Q: What does r2SCAN give for Rh2LaAs2 (space group P4/nmm, #129) (+0.75% (001) biaxial strain)?
A: The average DOS within approximately ±0.2 eV of the Fermi level is 0.676 states/eV per atom, the strain energy per atom is 1.125 meV atom⁻¹ and the average in-plane stress (tensile positive) is 1.227 GPa.

Q: What does PBE give for Mn2Cu2AsSb (space group P4mm, #99) (remark: not the ground state)?
A: The average DOS within approximately ±0.2 eV of the Fermi level is 0.598 states/eV per atom, the spin polarisation of the electronic states near the Fermi level is -38.45 % and the highest spin moment of any atom is 3.453 μB.

Task: estimate the r2SCAN result for C15 V2Zr (space group Fd-3m, #227).
Answer: average DOS within approximately ±0.2 eV of the Fermi level 2.045 states/eV per atom

Q: What does vdW-DF-cx give for AlB3N2P2 (space group P3m1, #156)?
A: The average DOS within approximately ±0.2 eV of the Fermi level is 0.234 states/eV per atom.